Calculated properties

[r²SCAN] In₅N₂AsSb₂ in Cm, (010) surface plane, t_film = 8.0 Å: ionisation energy = 5.02 eV
[HSE06] NaC in Immm, (010) surface plane, t_film = 13.5 Å: ionisation energy = 6.05 eV
[HSE06] CaOCl, neutral vacant O site in a sheet, 24-atom host supercell: ionisation energy = 8.54 eV
[HSE06] Zn₅S₄Te in I4̄, (100) surface plane, t_film = 17.4 Å: ionisation energy = 6.28 eV
[vdW-DF3-opt1] Cd4S3Te in Cm, (010) surface, 6.4 Å film: ionisation energy = 5.95 eV
[HISS] Ga6P5As in P31m, (10-10) surface, 17.4 Å film: ionisation energy = 5.88 eV
[LDA] GaInSTe in R3m, two-dimensional crystal, 3 layers thick (remark: doubtful): ionisation energy = 6.11 eV
[WC] CsBr in P63/mmc, (11-20) surface, 12.4 Å film: ionisation energy = 4.99 eV; vs measured: CsBr (Pm-3m): ionisation energy = 7.29 eV (photoelectric threshold)
[rVV10] BSe in Fmm2, two-dimensional crystal, layer number N = 1: ionisation energy = 5.73 eV
[HSE06] HgAs2 in P-3m1, (11-20) surface, 7.4 Å film: ionisation energy = 4.85 eV
[HSE06] Ga3NPAs in Imm2, (010) surface, 5.5 Å film: ionisation energy = 5.05 eV
[TM] CoI₃ in R3̄, two-dimensional crystal, 3 layers thick: ionisation energy = 5.50 eV